First-principles data

reaction Rh(EtCp)(chd)* → Rh(EtCp)* + chd* on Rh(211), chd: 1,3-cyclohexadiene; optB88-vdW//rev-vdW-DF2 (remark: the same calculation in rev-vdW-DF2 missed its lab check; DFT didn't follow the whole path); activation barrier from the adsorbed reactant: 0.06 eV; energy of the transition state relative to the gas-phase reactant: -3.50 eV
reaction Ru(cyclo[C(C(CH3)2)CHCHC(CH3)CHCH])* → Ru* + cyclo[C(C(CH3)2)CHCHC(CH3)CHCH]* on Ru(0001); r2SCAN+rVV10//rev-vdW-DF2 (remark: the same calculation in rev-vdW-DF2 missed its lab check; the barrier may be too low, as DFT didn't follow the whole path); activation barrier from the adsorbed reactant: 0.43 eV
dissociation of adsorbed NH3 into adsorbed NH2 and H on Ir(111); rev-vdW-DF2 (remark: this method missed its lab check); activation barrier from the adsorbed reactant: 1.32 eV; energy of the transition state relative to the gas-phase reactant: 0.01 eV
MoCl5* → MoCl4* + Cl* on Mo(110) already carrying 3.6 × 10¹⁴ C2H5/cm², 1.12 nm² cell; RPBE//rev-vdW-DF2 (remark: the layer rearranges into a higher form than its reference, and a lower one may exist; it may split as it lands; only an estimate, as no saddle converged; further bonds break past the saddle); activation barrier from the adsorbed reactant: 0.30 eV